First-principles data

| Crystal | Space group | Method | Remark | ΔE_mix vs. Fm-3m SrF2 and Fm-3m SrH2 [meV/atom] |
|---|---|---|---|---|
| Sr4H5F3 | P-43m | HSE | doubtful: it includes the strain energy of another functional's geometry | 4.006 |